First-principles data

Within r²SCAN+rVV10, SnS [Cmc2_1, no. 36] is found to have an elastic constant (C11) of 81.9 GPa, an elastic constant (C12) of 17.0 GPa, an elastic constant (C13) of 33.5 GPa, an elastic constant (C22) of 52.5 GPa, an elastic constant (C23) of 9.6 GPa and an elastic constant (C33) of 37.4 GPa. AgBiO2 [P21/m] was studied in r²SCAN+rVV10 shifted to the HSE06 gap, where its onset of direct absorption at 1 per μm equals 3.26 eV, its theoretical onset above band gap equals 0.68 eV, its onset of direct absorption at 10 per μm equals 3.74 eV, its direct absorption at 589 nm equals 0.00 per μm and its efficiency of an ideal solar cell 0.5 μm thick by direct absorption equals 3.3 %. AuZnAg2F6 [P-1, no. 2] was studied in r²SCAN shifted to the HSE06 gap, where its refractive index at 589 nm (at 20° from c) equals 1.91, its refractive index at 589 nm (at 9° from b) equals 2.03 and its refractive index at 589 nm (nearly perpendicular to the bc plane) equals 2.19. SnGa6Ag [P-1, no. 2] was studied in r²SCAN, where its reflectance (450 nm) equals 82 %, its reflectance (550 nm) equals 81 %, its reflectance (633 nm) equals 79 % and its reflectance (650 nm) equals 79 %.